Computed values

At the r²SCAN level, antifluorite Li<sub>2</sub>Se in Fm-3m shows an average electron effective mass of 0.38 mₑ.
According to r2SCAN+rVV10, ordered ZrI<sub>1.5</sub>Br<sub>0.5</sub> in Pmn2<sub>1</sub> has an average electron effective mass of 1.12 mₑ.
At the r²SCAN level, Na<sub>3</sub>SbSeS<sub>3</sub> in R3m shows an average electron effective mass of 0.99 mₑ.
According to r²SCAN, CdGeO<sub>3</sub> ilmenite has an average electron effective mass of 0.23 mₑ.
At the r2SCAN+rVV10 level, ilmenite-type SnTiO<sub>3</sub> in R-3 shows an average electron effective mass of 1.87 mₑ.
According to r2SCAN+rVV10, SnCaSr in Pnma has an average electron effective mass of 0.26 mₑ.
According to r2SCAN+rVV10, YKSiS<sub>4</sub> in P2<sub>1</sub> has an average electron effective mass of 1.40 mₑ.
At the r²SCAN level, NbHSe<sub>2</sub> in P6<sub>3</sub>/mmc shows an average electron effective mass of 0.65 mₑ.
According to r2SCAN+rVV10, chalcostibite CuSbS<sub>2</sub> in Pnma has an average electron effective mass of 0.61 mₑ.
According to r²SCAN, CdI in P-3m1 has an average electron effective mass of 0.24 mₑ.
According to r²SCAN, Cs2HgPdCl6 in I4/mmm has an average electron effective mass of 1.78 mₑ.
According to r2SCAN+D4, ZrCl2 in P63/mmc has an average electron effective mass of 0.86 mₑ.